| Compound | Symmetry | System | Method | Remark | ³¹P A-tensor principal component of least magnitude [MHz] | ³¹P principal hyperfine coupling constant (intermediate in magnitude) [MHz] | ³¹P principal hyperfine coupling constant (largest in magnitude) [MHz] |
|---|---|---|---|---|---|---|---|
| zinc blende indium(III) phosphide | F-43m | In_P center, charge 0, spin 1, about C3v symmetry, nucleus: P with 4 In at 2.55 to 2.56 Å, 8.37 Å from the atom with the most spin, mean of 6 alike | DFT-HSE06 | the isotropic part lacks core polarization | 5.19 | 5.26 | 14.5 |
| cubic gallium(III) phosphide | - | V_P-Mg_Ga associate, charge -3, spin 1/2, about Cs symmetry, nucleus: P with 4 Ga at 2.35 to 2.45 Å, 2.45 Å from the atom with the most spin, mean of 2 alike | DFT-HSE06 | the isotropic part lacks core polarization | 23.1 | 24.2 | 35.0 |